Computed values

BaPbF2Cl2 (R-3m)
functional: DFT-PBE
calculated lowest direct bandgap: 3.573 eV

ordered In0.5Ga0.5Se (P63mc), (0001) plane strained biaxially by -1.5%
functional: GW (G0W0 from PBE)
calculated lowest direct bandgap: 1.559 eV